First-principles data

[PET-MAD-S 1.6 (machine-learned potential)] Ga3AlNP3 [Pmm2, No. 25]: B0 = 99 GPa
[PBEsol] InSbO3 [R3m, No. 160]: B0 = 79 GPa
[PBEsol] RhCu [Amm2, No. 38]: B0 = 222 GPa
[PBEsol] AgAsS [Pnma]: B0 = 58 GPa
[PBEsol] MgCdZn2Te4 [P-4m2, No. 115]: B0 = 44 GPa
[PET-OMat-S (machine-learned potential)] CdHgZnS3 [Pmm2, No. 25]: B0 = 56 GPa
[PBEsol] InAuNiSn [P3m1, No. 156]: B0 = 109 GPa
[PET-OMAD-S+D3(BJ) (machine-learned potential)] Na4HCl2Br [P2/m, No. 10]: B0 = 27 GPa
[BEEF-vdW] ordered In0.5Al0.5Zn [P4/mmm, No. 123]: B0 = 46 GPa
[PBEsol] W2Ru3Ir3 [Amm2, No. 38]: B0 = 368 GPa
[PBEsol] Ga3NPSb [P3m1, No. 156]: B0 = 76 GPa
[LDA] Sn5PbTe6 [P-31m, No. 162]: B0 = 45 GPa
[PBEsol] BeCd4Se5 [I-4, No. 82]: B0 = 56 GPa
[PET-MAD-S 1.6 (machine-learned potential)] CsRbAg2BrCl3 [Cm]: B0 = 18 GPa
[MACE-MPA-0 (machine-learned potential)] CdHg2ZnTeS3 [Amm2, No. 38]: B0 = 45 GPa
[vdW-DF] GaAuBi2 [R3m, No. 160]: B0 = 33 GPa
[PBEsol] KCu3Se2 [P-3m1, No. 164]: B0 = 19 GPa
[PBEsol] Lu3ScS8 [P1, No. 1]: B0 = 81 GPa
[PBEsol] CaNi2Al [R-3m, No. 166]: B0 = 71 GPa
[BEEF-vdW] AlB2P2Sb [P3m1, No. 156]: B0 = 100 GPa
[PET-OMat-S (machine-learned potential)] ScTi2InC [P4/mmm]: B0 = 125 GPa
[HSE06] LaZnSi [P4/nmm, No. 129]: B0 = 52 GPa
[PBEsol] Ti3N [Cmmm, No. 65]: B0 = 148 GPa
[PBEsol] Zr2Cu2Si2AsP [P4mm, No. 99]: B0 = 146 GPa